| compound | case | method | remark | NQCC C_Q for ²H [MHz] | electric field gradient asymmetry parameter |
|---|---|---|---|---|---|
| InGaZnO4 (amorphous) | H atom (neighbours Ga at 1.62 Å (which has 3 O), In at 2.21 Å (5 O); nearest O at 2.58 and 2.96 Å) at an O vacancy holding two H (charge +2; as one H on metal and a hydroxyl; the missing O was bonded to 2 In and 1 Ga; nearest metals Ga at 1.8 Å, In at 2.1 Å, In at 3.0 Å, Ga at 3.7 Å and Ga at 3.7 Å) | DFT-r2SCAN | such values missed their lab check, which had only other elements; a learned potential made the glass | 0.059 | 0.35 |